Calculated properties

LiBSiO$_4$ [I$\bar{4}$, tetragonal] (-0.8% biaxial strain in the (001) plane) was studied in PBEsol, where its calculated minimum direct band gap equals 7.019 eV.